Calculated properties

CdCl2 (R-3m, #166), +4.5% [1-100]/[0001] shear strain; MACE-MPA-0+D3(BJ) (machine-learned potential); strain-induced change in total energy 0.667 meV atom⁻¹; τ_shear 0.191 GPa
Sn5Ge3Si2 (Cm), +0.5% biaxial strain in the (001) plane; PET-OMat-S (machine-learned potential); strain-induced change in total energy 0.435 meV atom⁻¹; average in-plane normal stress (+ tensile, − compressive) 0.464 GPa